Computed values

monoclinic MgZn6O7 in Cm, no. 8, +1% biaxial strain in the (001) plane by GGA-PBE → electron effective mass m* 0.17 m₀
trigonal ZnSiN2 in P3m1, no. 156, -1% uniaxial strain along [0001] by DFT-LDA → electron effective mass m* 0.29 m₀
trigonal GePb3C3Sn in P3m1, no. 156 by rVV10 → V/N 22.2 A^3/atom
SnGe5N8 in R-3m, at 4 GPa by DFT-LDA → volume change -1.582 %